Calculated properties

Compound & Space group & System & Functional & Result \\
\hline
cesium tin fluoride CsSnF$_3$ & Pnma & neutral fluorine monovacancy (site 2 of 3), supercell size: 40 atoms & r2SCAN+D3(BJ)-ATM & net spin moment of the cell 1 μB; largest spin moment on one atom 0.102 μB \\
zincblende BePo & - & neutral hydrogen interstitial, supercell size: 32 atoms & r2SCAN meta-GGA & net spin moment of the cell 1 μB \\
BaMg2P2 & I4/mmm & Si substituting for P, 1 in 18 & optB88-vdW & net spin moment of the cell 0.969 μB; largest spin moment on one atom 0.137 μB \\
Sc2GaAlN4 & Pm & neutral Sc vacancy (site 1 of 2), 32-atom cell & r2SCAN+D3(BJ) & net spin moment of the cell 3 μB; largest spin moment on one atom 0.657 μB \\